Simulation summary

Task: estimate the vdW-DF2 result for silicon carbide (space group No. 194) (pressurized to 2 GPa).
Answer: softest optical mode frequency at q = 0 (negative if unstable) 38.28 cm^-1

Q: What does DFT (r2SCAN) give for zircon-type LuVO4 (space group I41/amd)?
A: The reciprocal of the direction-averaged inverse hole effective mass is 6.675 m0.

Q: What does PBE+D3 give for wurtzite indium(III) antimonide (space group No. 186)?
A: The softest optical mode frequency at q = 0 (negative if unstable) is 22.47 cm^-1.

Experimentally, GaP0.25As0.75 (alloy, F-43m) has an electron mass of 0.15 m_e (5.7e+18 carriers per cm³, 300 K, n-type, reflectivity and Faraday rotation).
Q: What does DFT (PBE) give for Ga$_{4}$PAs$_{3}$ (space group No. 8)?
A: The electron effective mass is 0.03 m0.

Q: What does GFN1-xTB (tight binding) give for Ge$_{2}$Si (space group No. 156) (-0.75% [11$\bar{2}$0] uniaxial strain)?
A: The volume is 23.4 A^3/atom.

Task: estimate the DFT (PBEsol) result for a nanosheet of LuTaS$_{2}$Se$_{2}$ (both in-plane lattice constants changed by -0.5%).
Answer: average DOS within approximately ±0.2 eV of the Fermi level 0.144 states/eV per atom, E$_{strained}$ − E$_{unstrained}$ 0.507 meV/atom and avg. in-plane σ$_{2D}$ (tension > 0) -0.357 N/m

Q: What does DFT (PBE) give for anti-Ruddlesden-Popper Ba$_{4}$Sb$_{2}$O (+3% [110] uniaxial strain)?
A: The calculated band gap E$_{g}$ is 0.67 eV.

Task: estimate the HSE06@PBE result for Sn$_{2}$OF$_{2}$ (space group No. 12).
Answer: calculated smallest valence-to-conduction band gap at the same k-point 3.203 eV

Task: estimate the rev-vdW-DF2 result for Ge$_{5}$S$_{4}$Se$_{6}$ (space group No. 164) (under biaxial strain of +3.6% in the (0001) plane).
Answer: volume 21.9 A^3/atom

Q: What does GFN1-xTB (tight binding) give for Ti$_{2}$CN (space group No. 65) ([100]–[010] shear strain: +3%)?
A: The E$_{strained}$ − E$_{unstrained}$ is 3.137 meV/atom and the shear stress is 3.499 GPa.

Q: What does DFT (r2SCAN) give for Ir$_{4}$SiGe$_{3}$ (space group No. 6)?
A: The E$_{f}$ is -0.44 eV per atom.

Task: estimate the DFT (PBE) result for IrCoNi$_{2}$Si$_{8}$ (space group No. 99).
Answer: D$_{calc}$ 5.963 g/cc, average nearest-neighbor distance 2.348 Å, lattice parameter along the a axis 3.869 Å, length of lattice vector c 11.04 Å and mean Ir-site bond distance (CN = 8) 2.458 Å

Q: What does optB86b-vdW give for HgZnSiSe$_{2}$S$_{2}$ (space group No. 81) ((110) in-plane biaxial strain of +3%, no out-of-plane cell relaxation)?
A: The electron effective mass is 0.19 m0.

Q: What does DFT (r2SCAN) give for Li$_{5}$NCl$_{2}$ (space group No. 166) (uniaxial strain ∥ [1$\bar{1}$00]: +1.5%, transverse dimensions constant) (remark: without LO-TO splitting)?
A: The highest-frequency Γ mode without LO–TO splitting is 666 cm^-1.

Q: What does DFT (PBEsol) give for Li$_{2}$InAl (space group No. 225)?
A: The E$_{f}$ is -0.19 eV per atom.

Q: What does PET-MAD-S 1.6 (machine-learned potential) give for GaAl$_{2}$As$_{3}$ (space group No. 119) (same cell size and shape as GaAl$_{2}$P$_{3}$)?
A: The C$_{44}$ is 56.87 GPa.